bare monoclinic HfO2(001), surface O atom (bonded to 2 Hf, and to B of the adsorbate; level with the adsorbate-free surface's top heavy atom) beside intact adsorbed BCl3, coverage 0.95 per nm²
functional: r2SCAN ΔSCF on r2SCAN+rVV10 geometries
remark: its lab check passed, but had no case like this; the surface is metastable, as it has a lower form; at best metastable, as a reacted form is lower; a bond of the surface opens
O 1s BE (vs. E_vac of the adsorbate-free surface, one-point calibration to experiment): 537.24 eV
binding energy offset of the oxygen 1s photoemission peak from the substrate's own peak: 1.20 eV
initial-state term of ΔE_B(O 1s) relative to the substrate line: 0.54 eV
final-state contribution to the O 1s core-level shift relative to the substrate peak: 0.66 eV